Simulation summary

crystal; space group; case; functional; remark; result
paraelectric BaAl₂O₄; -; As_O center (5-fold site), 12.5% As doping; LDA; -; "total spin moment ms of the cell 1 Bohr magnetons; largest on-site spin moment 0.350 Bohr magnetons"
orthorhombic Cs₂AuBi; Cmcm; Te_Bi center, 1 in every 8 substituted; r²SCAN+rVV10; doubtful: the moment doesn't fit the electron count, so bands are partly filled on this k-mesh; "total spin moment ms of the cell 0.750 Bohr magnetons; largest on-site spin moment 0.069 Bohr magnetons"
delta-AuSn; -; Re substituting for Sn, 1 in 16; r²SCAN+rVV10; doubtful; total spin moment ms of the cell 3.153 Bohr magnetons
Mg2Sn2P3As; C2; Ge substituting for P (site 1 of 2), 1 in 12; rVV10; doubtful: the moment doesn't fit the electron count, so bands are partly filled on this k-mesh; "total spin moment ms of the cell 0.889 Bohr magnetons; largest on-site spin moment 0.214 Bohr magnetons"
Al8As7Sb; Cm; neutral Al-on-As antisite (site 4 of 7), 32-atom cell; MS-B86bl; doubtful: the moment doesn't fit the electron count, so bands are partly filled on this k-mesh; "total spin moment ms of the cell 1.226 Bohr magnetons; largest on-site spin moment 0.098 Bohr magnetons"
tetragonal K₃PtH₅; P4/mbm; Fe_Pt center, 1 in every 4 substituted; PBEsol+SOC; -; "total spin moment ms of the cell 1.999 Bohr magnetons; largest on-site spin moment 1.971 Bohr magnetons; magnitude of the largest atomic orbital magnetic moment 0.156 Bohr magnetons"
Ca2VN3; Cmc21; neutral V interstitial, 36-atom cell; PBEsol; -; "total spin moment ms of the cell 1 Bohr magnetons; largest on-site spin moment 0.377 Bohr magnetons"
rhombohedral MgZn₄O₅; R3m; N_O center (site 4 of 5), 20% N doping; HSE06; doubtful; "total spin moment ms of the cell 0.360 Bohr magnetons; largest on-site spin moment 0.243 Bohr magnetons"
monoclinic RbGeBr₂I; P2₁/m; neutral I_Ge center, supercell of 30 atoms; LDA; -; "total spin moment ms of the cell 0.996 Bohr magnetons; largest on-site spin moment 0.187 Bohr magnetons"
orthorhombic Au₄FBr₃; Cmm2; Pt_Au center (next to 2 Br), 1 in every 16 substituted; rVV10; doubtful; "total spin moment ms of the cell 0.242 Bohr magnetons; largest on-site spin moment 0.083 Bohr magnetons"
Ga6P2As3Sb; Pmm2; neutral P vacancy, 24-atom cell; r2SCAN; doubtful; "total spin moment ms of the cell 0.111 Bohr magnetons; largest on-site spin moment 0.012 Bohr magnetons"
orthorhombic CsGdCdSe₃; Cmcm; Bi_Cd center, 1 in every 6 substituted; PBEsol; -; "total spin moment ms of the cell 41 Bohr magnetons; largest on-site spin moment 6.873 Bohr magnetons"
monoclinic Mg₃In₂SnO₈; Cm; neutral v_Mg center (site 1 of 3), supercell of 28 atoms; r2SCAN; -; "total spin moment ms of the cell 2 Bohr magnetons; largest on-site spin moment 0.787 Bohr magnetons"
Ca6Si2O; P21/c; Ti substituting for Ca (site 1 of 3), 1 in 24; r2SCAN; -; "total spin moment ms of the cell 2 Bohr magnetons; largest on-site spin moment 1.379 Bohr magnetons"
Ba4CaF10; I4/m; neutral Ba vacancy, 30-atom cell; r²SCAN+D3(BJ)-ATM; -; "total spin moment ms of the cell 2 Bohr magnetons; largest on-site spin moment 0.506 Bohr magnetons"
monoclinic AgNCO; P2₁/m; H_O center, 1 in every 8 substituted; HLE16; -; "total spin moment ms of the cell 1 Bohr magnetons; largest on-site spin moment 0.434 Bohr magnetons"
In7AlP7As; Pm; neutral P vacancy (site 2 of 7), 32-atom cell; r2SCAN; doubtful; "total spin moment ms of the cell 0.444 Bohr magnetons; largest on-site spin moment 0.045 Bohr magnetons"
monoclinic Fr₂Na₃Br₅; C2/m; neutral Oᵢ center, supercell of 30 atoms; OFR2; -; total spin moment ms of the cell 2 Bohr magnetons
monoclinic ZnN₆; C2; Mo_Zn center, 12.5% Mo doping; LDA; -; "total spin moment ms of the cell 2.001 Bohr magnetons; largest on-site spin moment 1.220 Bohr magnetons"
orthorhombic Mg₂Zn₅O₇; Immm; Cu_Zn center (site 2 of 3), 10% Cu doping; r2SCAN; -; "total spin moment ms of the cell 1 Bohr magnetons; largest on-site spin moment 0.660 Bohr magnetons"
tetragonal Ag₂MnSnS₄; I4̄; Bi_Sn center, 1 in every 4 substituted; PBEsol+U; doubtful; "total spin moment ms of the cell 0.110 Bohr magnetons; largest on-site spin moment 4.478 Bohr magnetons"
orthorhombic LuCuPbSe₃; Cmcm; Zr_Lu center, 1 in every 6 substituted; r2SCAN; doubtful: the moment doesn't fit the electron count, so bands are partly filled on this k-mesh; "total spin moment ms of the cell 0.750 Bohr magnetons; largest on-site spin moment 0.265 Bohr magnetons"
rhombohedral Ge₂ZrTiO₆; R3m; Ga_Ge center (site 2 of 2), 1 in every 6 substituted; r2SCAN; doubtful: two programs disagree under PBEsol; "total spin moment ms of the cell 1.001 Bohr magnetons; largest on-site spin moment 0.423 Bohr magnetons"
Mn6B2Si; Immm; Ni substituting for Mn (3-fold site), 1 in 24; PBEsol; doubtful: the cells may be in different spin or electronic states, so their differences needn't come from the stated change; total spin moment ms of the cell 2.708 Bohr magnetons
hexagonal Ba₂SrCl₆; P6̄2m; S_Cl center (12-fold site), 8.33% S doping; PBEsol; -; "total spin moment ms of the cell 1 Bohr magnetons; largest on-site spin moment 0.708 Bohr magnetons"
trigonal SrBi₂O₆; P3̄1m; Ge_Bi center, 1 in every 6 substituted; r²SCAN+D3(BJ)-ATM; -; "total spin moment ms of the cell 1 Bohr magnetons; largest on-site spin moment 0.153 Bohr magnetons"
elpasolite-type K₂LiFeF₆; -; O_F center, 1 in every 24 substituted; r²SCAN-L; -; "total spin moment ms of the cell 19 Bohr magnetons; largest on-site spin moment 4.133 Bohr magnetons"
orthorhombic Mg₇ZnO₈; Pmmm; neutral v_Mg center (site 3 of 4), supercell of 32 atoms; TASK; -; "total spin moment ms of the cell 1.996 Bohr magnetons; largest on-site spin moment 0.296 Bohr magnetons"
orthorhombic Fr₂MgS₂; Ibam; Sb_S center, 1 in every 12 substituted; PBEsol; -; "total spin moment ms of the cell 1 Bohr magnetons; largest on-site spin moment 0.385 Bohr magnetons"
Sr3HfFe2O9; P-3m1; Mn substituting for Fe, 1 in 6; r²SCAN+rVV10; -; total spin moment ms of the cell 23 Bohr magnetons
KYIn2I6; R3; S substituting for I (2-fold site), 1 in 18; r2SCAN; -; "total spin moment ms of the cell 1 Bohr magnetons; largest on-site spin moment 0.241 Bohr magnetons"
rhombohedral Ca₄IrO₆; R3̄c; Mn_Ir center, 1 in every 4 substituted; r²SCAN+rVV10; -; "total spin moment ms of the cell 6 Bohr magnetons; largest on-site spin moment 2.613 Bohr magnetons"